Q: What does r²SCAN give for Se5 Sn4 Sr1 [Immm] (-3% strain along the [010] axis, no transverse cell relaxation)?
A: The ⟨dNN⟩ is 2.948 angstrom, the distance from strontium to the closest atom in its first coordination shell is 2.947 angstrom and the maximum first-shell bond length around strontium is 3.107 angstrom.